Calculated properties

Ti(CH3)Cl3(ads) + AlCl3(ads) → Ti(CH3)Cl2(ads) + AlCl4(ads) on Al-terminated γ-TiAl(110) was studied in RPBE//rev-vdW-DF2 (remark: further bonds break past the saddle), where its activation energy relative to the separately adsorbed reactants equals 0.90 eV.
Within optB88-vdW//rev-vdW-DF2, the surface reaction H<sub>2</sub>O(ads) + I(ads) → HI(ads) + OH(ads) on Co(0001) (remark: the same calculation in rev-vdW-DF2 missed its lab check) is found to have an activation energy relative to the separately adsorbed reactants of 1.58 eV.
the reaction MoHF4* + H* → MoF4* + H2* on Mo(110) was studied in optB88-vdW//rev-vdW-DF2 (remark: the same calculation in rev-vdW-DF2 missed its lab check; only an estimate, as no saddle converged), where its activation energy relative to the separately adsorbed reactants equals 1.79 eV.
Within RPBE//rev-vdW-DF2, the reaction Rh(acac)(CO)2* + O* → Rh(CH3C(O)CHC(CH2)O)(CO)2* + OH* on Rh(111) precovered with 5.1 O per nm² (1.57 nm² cell, acac: acetylacetonate) is found to have an activation energy relative to the separately adsorbed reactants of 1.24 eV.
Within RPBE//rev-vdW-DF2, the surface reaction CCH<sub>2</sub>CH<sub>2</sub>C(ads) + O(ads) → CCH<sub>2</sub>CHC(ads) + OH(ads) on Ir(211) is found to have an activation energy relative to the separately adsorbed reactants of 1.46 eV.
Within optB88-vdW//rev-vdW-DF2, the step from NH<sub>3</sub>* + O* to NH<sub>2</sub>* + OH* on the C49-TiSi<sub>2</sub>(021) slab terminated by silicon (axes chosen so that b > c > a) (remark: the same calculation in rev-vdW-DF2 missed its lab check) is found to have an activation energy relative to the separately adsorbed reactants of 0.36 eV.
the reaction Al(CH3)3* + TaBr5* → Al(CH3)3Br* + TaBr4* on Al-terminated Al3Ta(110) was studied in r2SCAN+rVV10//rev-vdW-DF2 (remark: the same calculation in rev-vdW-DF2 missed its lab check; close to its periodic image, so may depend on the cell's size; only an estimate, as no saddle converged; further bonds break past the saddle), where its activation energy relative to the separately adsorbed reactants equals 0.79 eV.
Within RPBE//rev-vdW-DF2, the reaction Ru(dmbd)(CO)3* + O* → Ru(CH3C(CH)C(CH2)CH3)(CO)3* + OH* on Ru(0001) precovered with 7.5 O per nm² (1.59 nm² cell, dmbd: 2,3-dimethylbutadiene) (remark: an adsorbed state may be short-lived) is found to have an activation energy relative to the separately adsorbed reactants of 1.16 eV.
Within rev-vdW-DF2, the surface reaction CH<sub>3</sub>C(O)CHC(O)CHO(ads) + O(ads) → CH<sub>3</sub>C(O)CHC(O)CO(ads) + OH(ads) on Cu(111) (remark: this method missed its lab check; the barrier may be too low, as DFT didn't follow the whole path) is found to have an activation energy relative to the separately adsorbed reactants of 0.97 eV.
Si<sub>2</sub>H<sub>6</sub>* + F* → SiH<sub>3</sub>SiH<sub>2</sub>* + HF* on Si-terminated TaSi<sub>2</sub>(10-12) was studied in rev-vdW-DF2 (remark: this method missed its lab check; an adsorbate has partly split; a lower path, on which other bonds change too, may exist; a much lower path may exist), where its activation energy relative to the separately adsorbed reactants equals 2.29 eV.
the reaction CuCl* + Al* → AlCl* + Cu* on Al-terminated θ-CuAl2(001) precovered with 15.7 Al per nm² (supercell area of 1.46 nm²) was studied in RPBE//rev-vdW-DF2 (remark: the surface itself rearranges; an adsorbed state may be short-lived; it may split as it lands; the barrier may be too low, as DFT didn't follow the whole path; only an estimate, as no saddle converged), where its activation energy relative to the separately adsorbed reactants equals 0.41 eV.
the elementary step *SiH<sub>4</sub> + *Cl → *SiH<sub>3</sub> + *HCl on the Si-terminated RhSi(011) surface (MnP structure, b < a < c) was studied in RPBE//rev-vdW-DF2, where its activation energy relative to the separately adsorbed reactants equals 1.44 eV.
NH<sub>3</sub>* + O* → NH<sub>2</sub>* + OH* on Al-terminated Al<sub>3</sub>Ti(110) was studied in r2SCAN+rVV10//rev-vdW-DF2 (remark: the same calculation in rev-vdW-DF2 missed its lab check; the barrier may be too low, as DFT didn't follow the whole path), where its activation energy relative to the separately adsorbed reactants equals 1.17 eV.
Within RPBE//rev-vdW-DF2, the reaction ScCl* + H* → Sc* + HCl* on Sc/Si-terminated ScSi(010) (axes c < a < b) (remark: the program warned about an electronic state; freeing the products takes more than this barrier; probably too high; only an estimate, as no saddle converged; a reactant or product has no intact minimum) is found to have an activation energy relative to the separately adsorbed reactants of 2.93 eV.
the surface step AlI* + H* → Al* + HI* on the Al/Rh-terminated RhAl(110) surface was studied in r2SCAN+rVV10//rev-vdW-DF2 (remark: the same calculation in rev-vdW-DF2 missed its lab check; probably too high; only an estimate, as no saddle converged), where its activation energy relative to the separately adsorbed reactants equals 2.66 eV.
W(CH<sub>3</sub>)* + H* → W* + CH<sub>4</sub>* on the silicon-terminated (112) surface of tetragonal WSi<sub>2</sub> was studied in optB88-vdW//rev-vdW-DF2 (remark: the same calculation in rev-vdW-DF2 missed its lab check; probably too high; only an estimate, as no saddle converged), where its activation energy relative to the separately adsorbed reactants equals 1.27 eV.
Si<sub>3</sub>H<sub>8</sub>* + Br* → SiH<sub>3</sub>SiH<sub>2</sub>SiH<sub>2</sub>* + HBr* on Si-terminated NbSi<sub>2</sub>(10-12) was studied in rev-vdW-DF2 (remark: this method missed its lab check; only an estimate, as no saddle converged), where its activation energy relative to the separately adsorbed reactants equals 1.54 eV.
Within r2SCAN+rVV10//rev-vdW-DF2, the reaction CH3OH* + Cl* → CH3O* + HCl* on W(110) (remark: the same calculation in rev-vdW-DF2 missed its lab check) is found to have an activation energy relative to the separately adsorbed reactants of 1.58 eV.
the elementary step Ti(NH)Br<sub>2</sub>* + H* → Ti(NH)Br* + HBr* on N/Ti-terminated TiN(100) was studied in r2SCAN+rVV10//rev-vdW-DF2 (remark: the same calculation in rev-vdW-DF2 missed its lab check; freeing the products takes more than this barrier; only an estimate, as no saddle converged; a reactant or product has no intact minimum), where its activation energy relative to the separately adsorbed reactants equals 2.49 eV.
Within r2SCAN+rVV10//rev-vdW-DF2, the reaction SiF* + H* → HF* + Si* on Ru/Si-terminated CsCl-type RuSi(110) (remark: the same calculation in rev-vdW-DF2 missed its lab check) is found to have an activation energy relative to the separately adsorbed reactants of 2.30 eV.
Within rev-vdW-DF2, the reaction MoBr4* + SiH3* → MoBr3* + SiH3Br* on Si-terminated tetragonal MoSi2(112) (remark: this method missed its lab check; only an estimate, as no saddle converged) is found to have an activation energy relative to the separately adsorbed reactants of 0.38 eV.
the reaction Al(CH3CH(CH2)CH3)3* + Co(tmeda)Cl2* → Al(CH3CH(CH2)CH3)3Cl* + Co(tmeda)Cl* on Al/Co-terminated CoAl(110) (tmeda: tetramethylethylenediamine) was studied in r2SCAN+rVV10//rev-vdW-DF2 (remark: the same calculation in rev-vdW-DF2 missed its lab check; the energy of spin polarization is rev-vdW-DF2's; may be too high, as its change with spin is borrowed; only an estimate, as no saddle converged; the slab's lower magnetic state isn't used; the top lies below the separated reactants or products), where its activation energy relative to the separately adsorbed reactants equals -0.18 eV.
Within RPBE//rev-vdW-DF2, the surface reaction BH<sub>3</sub>(ads) + Cl(ads) → BH<sub>2</sub>(ads) + HCl(ads) on Ni(111) (remark: probably too high; only an estimate, as no saddle converged) is found to have an activation energy relative to the separately adsorbed reactants of 1.47 eV.